Computed values

r²SCAN predicts that the Co-P pair (Co on Cu's site and P on Cu's site) in Cu (Fm-3m) (108-site supercell, 3.59 Å apart, on lattice sites 3.57 Å apart, sharing 4 host neighbours) (remark: a lower filling of the d orbitals may be missing) has a magnetic moment of Co of 1.89 μB and a magnetic moment of P of 0.00 μB.